Formula; Space group; Case; Theory; Remark; Result
inverse spinel Zn₂SnO₄; No. 91; Er incorporated on the Sn sublattice; DD-RSH-CAM; -; "nearest-neighbour distance dNN of Er (neighbour: O), charge +1 2.15 Å; distance of the Er atom from the lattice site, charge +1 0.25 Å; nearest-neighbour distance dNN of Er (neighbour: O), charge 0 2.14 Å; distance of the Er atom from the lattice site, charge 0 0.07 Å; nearest-neighbour distance dNN of Er (neighbour: O), charge -1 2.16 Å; distance of the Er atom from the lattice site, charge -1 0.10 Å"
α-Ga2O3; R-3c; Er on Ga's site; HSE06; this charge state isn't settled; "nearest-neighbour distance dNN of Er (neighbour: O), charge +2 2.05 Å; distance of the Er atom from the lattice site, charge +2 0.37 Å"